Computed values

LC-ωPBE-D3(BJ)/SMD//B3LYP-D4 run on splitting of the silicon–oxygen bond in Si(OH)F2-OH by the joint action of HF and the H3O⁺ cation in water, microsolvated by 3 additional H2O, c(preassociated etchant) = 1 mol/L, competing associative path, not the lowest path found (remark: this method missed its lab check) finished: activation free energy at 25 °C (largest rise from the reactants or any earlier minimum) = 52.5 kJ mol⁻¹
optB88-vdW//rev-vdW-DF2 run on the reaction ZnI* + H* → Zn* + HI* on Cu(111) (remark: this method puts whole depositions too far uphill) finished: reaction energy for separately adsorbed reactants and products = 1.40 eV
HSE06 on r2SCAN geometries run on indium zinc oxide (amorphous, 1 In per 5 Zn), Zn atom (bonded to 3 O; to 4 O without the defect; 2.38 Å from the defect) at an O vacancy (charge 0; the missing O was bonded to 1 In and 4 Zn; nearest metals Zn at 1.7 Å, Zn at 1.7 Å, In at 2.3 Å, Zn at 2.3 Å and Zn at 2.4 Å) (remark: such values missed their lab check; a learned potential made the glass; it may ionize in a larger cell) finished: ⁶⁷Zn quadrupole coupling C_Q (eQV_zz/h) = 50.0 MHz
ωB97M-V/C-PCM//B3LYP-D4 run on aqueous reaction Si(NH2)(OH)2-NHSiH3 + OH⁻ (Si–N scission, SiN_x cluster model), extra explicit waters: 3, etchant: 1 M, mechanism: associative (remark: this method missed its lab check; probably overstates the barrier, as another protonated group would leave first; ωB97M-V's Si-N barriers are far below those from measured etch rates) finished: activation free energy at 25 °C (largest rise from the reactants or any earlier minimum) = 55.5 kJ mol⁻¹, per-bond log10 TST rate (rate in s⁻¹) for 1 M etchant at T = 25 °C = 3.1
LAK run on BaIrP (P213, #198), crystal structure from r2SCAN finished: resistivity–mean free path product, constant-λ approximation = 38.2 ×10⁻¹⁶ Ω m²
r2SCAN+rVV10 with PBEsol's Born charges and ε∞ run on rutile TiO2 with 1 Ga for Ti and 1 V for Ti in 8 formula units, lowest arrangement found, stress-free, space group P1, the ideal rutile cell's axes a ≤ b, single domain at 0 K and fixed strain (remark: this method missed its lab check; the cell is polar, so this may be a frozen ferroelectric's response; undoped rutile TiO2 comes out much too soft) finished: isotropic average of the static dielectric tensor = 61.9, ε_s along a = 57.0, static relative permittivity along the b axis = 61.6, static permittivity parallel to the c axis = 67.2
r2SCAN-D4//ωB97X-D3(BJ) run on gas-phase dissociation GeH2(OMe) → GeH2 + OCH3 (remark: not checked against measurements) finished: BDE at 0 K = 2.67 eV
LDA run on layered hexagonal (held flat) Al0.67Sc0.33N with La on 16.7% of the cation sites, clamped to the wurtzite phase's (0001) plane at +3% biaxial strain, one quasi-random Al24Sc16La8N48 cell (remark: not checked against measurements) finished: a-axis length = 3.493 Å, c-axis lattice constant = 4.567 Å
PBE0-D3(BJ)//ωB97X-D3(BJ) run on gas-phase reaction Ru(dmbd)(CO)2 + C6H5OH → RuH(OC6H5)(dmbd)(CO)2, second reactant: a molecular model of a phenolic hydroxyl; surface modeled: an oxidised carbon mask, or a resist; dmbd: 2,3-dimethylbutadiene (remark: not checked against measurements; part of the path wasn't followed, so the barrier may be higher) finished: ΔH‡ (298 K, singlet path, vs. separated reactants) = 75.3 kJ mol⁻¹
CCSD(T)//ωB97X-D3(BJ) run on gas-phase CBr2I fragmenting into CBr2 and atomic iodine (remark: not checked against measurements) finished: BDE at 0 K = 1.64 eV
PBE0-D3(BJ)//ωB97X-D3(BJ) run on gaseous Cr(CO)5⁺, doublet, cation of: pentacarbonylchromium (remark: a ground state's spin is unsure) finished: electronic energy of the quartet relative to the doublet = 0.03 eV
r2SCAN+rVV10//rev-vdW-DF2 run on reaction Co(iPr-dad)2* → Co(CH3CH(CH3)NCHCNCH(CH3)CH3)(iPr-dad)* + H* on Si-terminated CoSi2(111), iPr-dad: 1,4-diisopropyl-1,4-diazabutadiene (remark: this method puts whole depositions too far uphill; close to its periodic image, so may depend on the cell's size) finished: reaction energy for separately adsorbed reactants and products = -2.79 eV